DFT results

Compound	System	Method	Remark	Result
Ru(CO)2 adsorbed on Ru(0001) precovered with 3.9 N per nm²	1.02 nm² cell	rev-vdW-DF2	this method missed its lab check on clean surfaces; the search may have missed a lower arrangement of the layer	formation energy (against Ru(s), CH4(g), H2O(g) and H2(g)) 3.31 eV; change in adsorption energy from the clean surface (positive if weaker) 0.52 eV
Mo(HF)(NH)F3 adsorbed on Mo/N-terminated β-Mo2N(001)	-	RPBE//rev-vdW-DF2	the same calculation in rev-vdW-DF2 missed its lab check	formation energy (against Mo(s), HF(g), NH3(g) and H2(g)) -3.41 eV
RuF2 adsorbed on Ru/Si-terminated CsCl-type RuSi(110)	-	RPBE//rev-vdW-DF2	the same calculation in rev-vdW-DF2 missed its lab check	formation energy (against Ru(s), HF(g) and H2(g)) 1.26 eV
CH3CH2CH2 adsorbed on W(110)	-	optB88-vdW//rev-vdW-DF2	the same calculation in rev-vdW-DF2 missed its lab check	formation energy (against CH4(g) and H2(g)) 0.99 eV
interstitial oxygen in amorphous InGaZnO4	at a site where it rests at charge 0 as a peroxide ion, with O bonded to In at 2.24 Å, In at 2.25 Å, In at 2.30 Å, and O bonded to Ga at 2.09 Å, Ga at 2.32 Å, Fermi level at the conduction band minimum, against ½O2	r2SCAN meta-GGA	a learned potential made the glass; not checked against measurements, and a related check on crystals missed; one site in one model	formation energy (charge 0) 0.86 eV; formation energy (charge -2) -0.75 eV
CH3C adsorbed on the (111) facet of CoSi2 with Si as the terminating layer	-	r2SCAN+rVV10//rev-vdW-DF2	the same calculation in rev-vdW-DF2 missed its lab check	formation energy (against CH4(g) and H2(g)) 2.53 eV
atomic H adsorbed on Ni/Si-terminated NiSi(111) precovered with 1.3 (Cp) per nm²	in-plane cell area 1.54 nm²	rev-vdW-DF2	this method missed its lab check on clean surfaces	formation energy (against H2(g)) -0.63 eV
interstitial molecular N2 in amorphous indium zinc oxide (In:Zn = 1:5)	for E_F at the CB minimum and a reservoir of N2 gas, at the edge of a void where it settles at charge 0 as undissociated N2, one N having zero metal coordination and its partner attached to Zn at 2.21 Å	HISS	a learned potential made the glass; not checked against measurements; without dispersion; one site in one model	formation energy (charge 0) 1.56 eV
an interstitial O2 molecule in amorphous In-Zn oxide (In:Zn = 1:2)	at a site beside a void where it rests at charge 0 as a triplet O2 molecule, with O bonded to Zn at 2.17 Å, Zn at 2.43 Å, and O bonded to no metal, Fermi level at the conduction band minimum, against O2 gas	HISS	a learned potential made the glass; not checked against measurements, and a related check on crystals missed; without dispersion; one site in one model	formation energy (charge 0) 1.23 eV; formation energy (charge -1) -0.27 eV; formation energy (charge -2) -0.81 eV
one F atom replacing one O atom in amorphous In-Ga oxide (In:Ga atomic ratio 1:2)	O site with bonds to Ga (1.84, 1.88 Å) and In (2.17 Å) before defect formation, ε_F at the CBM, μ = ½E(F2) and ½E(O2)	r2SCAN meta-GGA	a learned potential made the glass; not checked against measurements; one site in one model	formation energy (charge +1) -0.50 eV
interstitial molecular H2 in amorphous indium zinc oxide (In:Zn = 1:3)	avg. of sites next to voids, E_C − E_F = 0, ref. H2(g)	HSE06 (relaxed in HSE06)	a learned potential made the glass; not checked against measurements	formation energy (charge 0, where H2 stays whole) 0.45 eV
CH2C(CH2)NH on Al-terminated θ-CuAl2(001)	-	r2SCAN+rVV10//rev-vdW-DF2	the same calculation in rev-vdW-DF2 missed its lab check; the surface itself rearranges	formation energy (against CH4(g), NH3(g) and H2(g)) 1.79 eV
holes self-trapped as a peroxide in the +2 charge state in amorphous indium zinc oxide (In:Zn atomic ratio 1:1)	on atoms within a few Å of an O site at the top of the valence band, originally bonded to Zn at 1.95 Å, Zn at 1.97 Å, Zn at 2.00 Å, In at 2.23 Å, Fermi level at the conduction band minimum, against the perfect film	HSE06 hybrid DFT	a learned potential made the glass; not checked against measurements, and a related check on crystals missed; one site in one model	formation energy (charge +2) 2.84 eV
interstitial F in amorphous In-Ga-Zn oxide (In:Ga:Zn = 1:2:1)	at a site where it rests at charge -1 as a fluoride ion, with F bonded to Ga at 1.97 Å, Ga at 2.02 Å, Fermi level at the conduction band minimum, against ½F2	HISS	a learned potential made the glass; not checked against measurements; one site in one model	formation energy (charge -1) -4.05 eV
near-interface oxygen vacancy in a-HfO2/a-InGaZn4O7	layer: amorphous HfO2, distance from interface 1: 0.2 Å, bonded atoms: 2 Hf + 1 Zn, Fermi level: VBM of a-InGaZn4O7, reference: O2 molecules	HSE06 hybrid DFT	one site in one model; the defect moves or rebonds away from this site; a lower structure may be missing; not checked against measurements	formation energy (charge +2) -3.38 eV
CH3CHCHC adsorbed on the (110) facet of Al3Ti with Al as the terminating layer	-	r2SCAN+rVV10//rev-vdW-DF2	the same calculation in rev-vdW-DF2 missed its lab check	formation energy (against CH4(g) and H2(g)) 4.41 eV